{"formula": "BiSbSTe₂", "sg": "R3m", "xc": "PET-OMat-S+D3(BJ) (machine-learned potential)", "formation energy [eV/atom]": -0.2}
{"formula": "W₂Se₃Te", "sg": "Pmn2₁", "xc": "rev-vdW-DF2", "formation energy [eV/atom]": -0.4}